{"formula": "nitrided SiO2/Si(001)", "case": "Si dangling bond (backed by three Si, a model of the Pb1 centre) with added F near the interface, in the silicon, 0.6 Å away from interface 2", "xc": "r2SCAN", "remark": "one site in one model; the site was built around H, so may be tight; a lower structure may be missing; not checked against measurements", "passivation reaction energy referenced to molecular F2 (E_F at Si mid-gap, negative = exothermic) [eV]": -4.96, "ΔE_pass (from HF, 1/2 H2 released, E_F at Si midgap, negative if exothermic) [eV]": -2.14}